Crystal	Symmetry	System	Functional	Result	measured
ThCu5Hg	Pnma	-	r2SCAN	density ρ 11.36 g/cm3; formation energy ΔEcp relative to the most competing phases -21 meV/atom; cohesive energy per atom 3.87 eV/atom; electronic DOS g(EF) 0.56 per eV per atom	-
Pb4Bi2Te7	R-3m	-	r2SCAN	density ρ 7.69 g/cm3; formation energy ΔEcp relative to the most competing phases 5 meV/atom; cohesive energy per atom 2.85 eV/atom	-
Nd2BC	C2/m	-	optB86b-vdW	density ρ 6.09 g/cm3; formation energy ΔEcp relative to the most competing phases 1 meV/atom; electronic DOS g(EF) 0.59 per eV per atom	-
Cu4GaSn	Cmcm	-	r2SCAN	density ρ 8.61 g/cm3; formation energy ΔEcp relative to the most competing phases 27 meV/atom; cohesive energy per atom 3.66 eV/atom; electronic DOS g(EF) 0.29 per eV per atom	-
CuMn5S8	F-43m	-	r2SCAN	density ρ 3.92 g/cm3; formation energy ΔEcp relative to the most competing phases 19 meV/atom; cohesive energy per atom 3.98 eV/atom; electronic DOS g(EF) 0.42 per eV per atom	-
SrH(OH)	P21/m	-	r2SCAN	density ρ 3.11 g/cm3; formation energy ΔEcp relative to the most competing phases 25 meV/atom; cohesive energy per atom 3.79 eV/atom	-
Pb2ScSbO6	Imm2	-	r2SCAN	density ρ 8.30 g/cm3; formation energy ΔEcp relative to the most competing phases 23 meV/atom; cohesive energy per atom 4.98 eV/atom	-
Nb3Te2	I4/mmm	-	r²SCAN+rVV10	density ρ 7.86 g/cm3; formation energy ΔEcp relative to the most competing phases 0 meV/atom; cohesive energy per atom 5.48 eV/atom; electronic DOS g(EF) 0.51 per eV per atom	-
Rb2AgNbSe4	Fddd	-	r²SCAN+rVV10	density ρ 4.52 g/cm3; formation energy ΔEcp relative to the most competing phases -26 meV/atom; cohesive energy per atom 3.88 eV/atom	-
Cd3BeTe4	P-43m	-	r²SCAN+rVV10	density ρ 5.71 g/cm3; formation energy ΔEcp relative to the most competing phases 30 meV/atom; cohesive energy per atom 2.71 eV/atom	-
HfZr3C2	P-3m1	-	r2SCAN	density ρ 7.69 g/cm3; formation energy ΔEcp relative to the most competing phases 53 meV/atom; cohesive energy per atom 7.14 eV/atom; electronic DOS g(EF) 0.55 per eV per atom	-
FeCo10B3	Cmc21	-	r2SCAN	density ρ 8.40 g/cm3; formation energy ΔEcp relative to the most competing phases 85 meV/atom; cohesive energy per atom 5.11 eV/atom; electronic DOS g(EF) 0.79 per eV per atom	-
RbDy2CuSe4	Cmcm	-	r2SCAN	density ρ 6.25 g/cm3; formation energy ΔEcp relative to the most competing phases -21 meV/atom	-
ThSiTe	I4/mmm	-	r²SCAN+rVV10	density ρ 8.08 g/cm3; formation energy ΔEcp relative to the most competing phases 30 meV/atom; cohesive energy per atom 5.58 eV/atom; electronic DOS g(EF) 0.20 per eV per atom	ThSiTe (tetragonal): density 8.07 g/cm³ (powder, calculated from X-ray cell)
Sc4AsS3	I4/mmm	-	r2SCAN	density ρ 3.94 g/cm3; formation energy ΔEcp relative to the most competing phases 9 meV/atom; electronic DOS g(EF) 0.45 per eV per atom	-
Mg2Cu3Zn	R-3m	-	r2SCAN	density ρ 5.86 g/cm3; formation energy ΔEcp relative to the most competing phases -6 meV/atom; cohesive energy per atom 2.94 eV/atom; electronic DOS g(EF) 0.36 per eV per atom	-
Ba3As2P	P-62m	-	r²SCAN+rVV10	density ρ 4.72 g/cm3; formation energy ΔEcp relative to the most competing phases 9 meV/atom; cohesive energy per atom 4.01 eV/atom	-
YCr2B6	Immm	no spin	r2SCAN	density ρ 5.23 g/cm3; cohesive energy per atom 5.91 eV/atom; electronic DOS g(EF) 0.438 per eV per atom	-
Ca3Bi2O	Cmcm	-	r²SCAN+rVV10	density ρ 5.83 g/cm3; formation energy ΔEcp relative to the most competing phases 38 meV/atom; cohesive energy per atom 4.12 eV/atom; electronic DOS g(EF) 0.13 per eV per atom	-
Ni8Ir	I4/mmm	-	r2SCAN	density ρ 11.06 g/cm3; formation energy ΔEcp relative to the most competing phases 10 meV/atom; cohesive energy per atom 4.92 eV/atom; electronic DOS g(EF) 1.01 per eV per atom	-
Y3Ni3Ga8	Immm	-	PBEsol	density ρ 7.16 g/cm3; electronic DOS g(EF) 0.44 per eV per atom	-
NaCl-type TmN	-	-	r2SCAN	density ρ 11.11 g/cm3; formation energy ΔEcp relative to the most competing phases -362 meV/atom	density 10.78 g/cm³ (X-ray density)
CrTiO4	I41md	-	r²SCAN+U	density ρ 4.55 g/cm3; formation energy ΔEcp relative to the most competing phases 52 meV/atom; electronic DOS g(EF) 0.04 per eV per atom	-
Zr5NbC6	C2/m	-	r2SCAN	density ρ 6.76 g/cm3; formation energy ΔEcp relative to the most competing phases -7 meV/atom; cohesive energy per atom 7.67 eV/atom; electronic DOS g(EF) 0.18 per eV per atom	-